InAlP2 (P-4m2) with Sn on 3.12% of the Al sites (3.4×10²⁰ cm⁻³), ordered alloy, periodic array of neutral dopants, at the undoped r2SCAN lattice, no spin-orbit coupling by LAK on r2SCAN geometries (remark: not checked against measurements) => Sn character at the bottom of the conduction band 1.6 %, CBM spin splitting (minority − majority) 0.007 eV